[r²SCAN] LaNiO2 [P4/mmm]: density of electronic states g(E) within roughly 0.4 eV on either side of the Fermi level = 0.540 states/eV per atom, highest spin moment of any atom = 0.939 Bohr magnetons